r2SCAN ΔSCF on r2SCAN+rVV10 geometries run on uncovered (111) face of nickel, surface Ni atom (bonded to 9 Ni, and to N of the adsorbate; 0.1 Å above the adsorbate-free surface's top heavy atom; one of 2 alike) beside the adsorbed product of the step N2H4 → NHNH2* + H* (N2H4 dissociates at a bond to H), coverage 1.20 per nm² (remark: its calibration, in a metal, may not carry over; the product may have lower forms; about the mean of a spin-split line) finished: Ni 2p3/2 BE (vs. EF, one-point calibration to experiment) = 852.17 eV
PBEsol ΔSCF on r2SCAN+rVV10 geometries run on bare NiSi(010), in the setting Pnma, whose b is the shortest axis, surface Ni atom (bonded to 5 Si, and to Ta of the adsorbate; 0.2 Å below the adsorbate-free surface's top heavy atom) beside intact adsorbed TaF5, coverage 0.89 per nm² (remark: its lab check passed, but had no case like this; the thin slab distorts; the surface is metastable, as it has a lower form; partly dissociated, with a bond stretched by over 18%; its calibration, in a metal, may not carry over; at best metastable, as a reacted form is lower) finished: Ni 2p3/2 BE (vs. EF, one-point calibration to experiment) = 853.81 eV
PBEsol ΔSCF on r2SCAN+rVV10 geometries run on bare NiAl (110) substrate, surface Ni atom (bonded to 6 Al and 4 Ni, and to C of the adsorbate; level with the adsorbate-free surface's top heavy atom) beside adsorbed MgCp2 (with a ligand detached from its metal), coverage 1.08 per nm² (remark: its lab check passed, but had no case like this; partly dissociated, with a bond stretched by over 18%) finished: Ni 2p3/2 BE (vs. EF, one-point calibration to experiment) = 852.73 eV, ΔEB(Ni 2p3/2) relative to the substrate line = -0.14 eV